{"compound": "wurtzite InN", "space_group": "P63mc", "system": "(10-10) surface, 6.1 Å film", "method": "HSE06", "ionization potential [eV]": 5.6}
{"compound": "rock-salt MgO", "system": "(110) face, thickness t = 10.5 Å", "method": "revTPSS", "ionization potential [eV]": 4.6, "expt.": "MgO (Fm-3m): ionisation energy 6.7 eV (MIES)"}
{"compound": "GeTiO3", "system": "Sb on the Ge site in a sheet, 16.7% Sb doping", "method": "PBEsol", "remark": "doubtful", "ionization potential [eV]": 3.7}
{"compound": "antifluorite Na2Se", "system": "(110) face, thickness t = 14.5 Å", "method": "HSE06@PBE", "ionization potential [eV]": 5.3}
{"compound": "SnPt3S2Se6", "system": "freestanding sheet", "method": "HSE03", "remark": "doubtful", "ionization potential [eV]": 6.3}
{"compound": "NbN", "space_group": "I41md", "system": "(110) face, thickness t = 6.2 Å", "method": "PW91", "ionization potential [eV]": 3.0}
{"compound": "SnBiSbS4", "system": "freestanding sheet", "method": "LAK", "remark": "doubtful", "ionization potential [eV]": 6.1}
{"compound": "Sc2AlN3", "space_group": "P-3m1", "system": "(10-10) surface, 5.4 Å film", "method": "PBEsol", "ionization potential [eV]": 5.0}
{"compound": "BiSbTeSe2", "system": "freestanding sheet", "method": "SCAN", "remark": "doubtful", "ionization potential [eV]": 5.8}
{"compound": "Li4NH", "space_group": "I41/a", "system": "(001) surface, 4.9 Å film", "method": "rSCAN", "ionization potential [eV]": 2.7}
{"compound": "Ga6Se5S", "system": "As substituting for Se (site 5 of 5) in a sheet, 1 in 15", "method": "r2SCAN", "remark": "doubtful", "ionization potential [eV]": 5.9}
{"compound": "Cd2PCl", "system": "(11-20) film, about 9 Å thick (on the ordered crystal's own axes), with Bi for the outermost P", "method": "PBEsol", "ionization potential [eV]": 4.8}
{"compound": "ordered In0.5Ga0.5S", "system": "freestanding sheet", "method": "PBEsol", "remark": "doubtful", "ionization potential [eV]": 6.5}
{"compound": "ordered Sr0.5Ca0.5S0.5Te0.5", "space_group": "R3m", "system": "(11-20) face, thickness t = 6.6 Å", "method": "PBE", "ionization potential [eV]": 4.0}
{"compound": "WMoSe4", "space_group": "C2/m", "system": "sheet, 2 layers", "method": "vdW-DF-C09", "ionization potential [eV]": 5.3}
{"compound": "ordered Ga0.5Al0.5N", "space_group": "P3m1", "system": "(11-20) face, thickness t = 4.7 Å", "method": "LDA", "ionization potential [eV]": 5.7}